DFT results

| compound | space group | case | theory | remark | result |
|---|---|---|---|---|---|
| U2Fe2Sn | P4/mbm | (100) surface, 7.2 Å film | DFT-PBEsol | - | average nearest-neighbor distance 2.439 Å; height difference between the highest and lowest nuclei in the film 5.911 Å; minimum interatomic distance 2.264 Å |
| Cd4HgO5 | I4/m | (001) surface, 4.7 Å film | DFT-HSE06 | doubtful | electron affinity χ 4.8 eV |
| Al7RhNi6Ag2 | I-42m, No. 121 | - | DFT-PBEsol | doubtful: the cell and its end members may not have kept one structure | excess enthalpy over a mechanical mixture of P-4m2 Al4Ni3Ag and P-4m2 Rh4Ni3Ag -142.2 meV/atom |
| Sc3SeTeS | C2/c | - | MS0 | doubtful: it includes the strain energy of another functional's geometry | formation energy -1.6 eV/atom |
| In2GaBAs4 | Pmm2, No. 25 | - | DFT-HSE06 | - | calculated largest Eg near the Fermi energy 0.537 eV; calculated HOMO-LUMO gap 0.537 eV |
| BaCaCdAsBi | Cmc2_1, No. 36 | - | TM | doubtful: it includes the strain energy of another functional's geometry | formation energy -0.9 eV/atom |
| TiOsRuSi | F-43m, No. 216 | gallium dopant on a silicon site (Ga_Si), 1/8 substitution | PBEsol+DMFT | - | highest long-lived on-site d-electron moment in the paramagnetic (PM) phase 0.067 μB; largest instantaneous d-shell magnetic moment 1.494 μB |
| V2MnBr6 | C2/m, No. 12 | - | DFT (LDA) | not the ground state | highest spin magnetic moment among all atomic sites 4.590 μB |